Calculations on the recoil ejection of F from the surface of ruthenium (0001) (clean starting surface, added fluorine coverage 4.0 nm⁻²) (one trajectory with 4.32 eV imparted along the outward normal to F lying 0.01 Å below the uppermost atom and held to the surface by 3 F-Ru bonds, 0.76 nm² surface cell at 0 K) with r2SCAN molecular dynamics (remark: the fragment may still share charge with the slab where its flight was stopped) yield a local magnetic moment in the atomic spheres of the F at 8.33 fs of 0.00 Bohr magnetons, a local magnetic moment in the atomic spheres of the F at 18.15 fs of 0.00 Bohr magnetons, a local magnetic moment in the atomic spheres of the F at 28.22 fs of 0.00 Bohr magnetons, a local magnetic moment in the atomic spheres of the F at 43.21 fs of 0.45 Bohr magnetons and a local magnetic moment in the atomic spheres of the F at 60.78 fs of 0.51 Bohr magnetons.

With r2SCAN molecular dynamics, we obtain for the recoil ejection of F from the surface of Si(111) with singly terminated top-layer atoms (7.8 per nm² carrying F instead of Cl, any others keeping Cl) (outermost F atom with 1 F-Si bond to the surface, 6.741 eV recoil along the outward surface normal, 1.15 nm² cell, 0 K, single trajectory) a local magnetic moment in the atomic spheres of the F at 6.85 fs of 0.00 Bohr magnetons, a local magnetic moment in the atomic spheres of the F at 15.34 fs of 0.00 Bohr magnetons, a local magnetic moment in the atomic spheres of the F at 26.68 fs of 0.41 Bohr magnetons, a local magnetic moment in the atomic spheres of the F at 39.22 fs of 0.55 Bohr magnetons and a local magnetic moment in the atomic spheres of the F at 58.15 fs of 0.58 Bohr magnetons.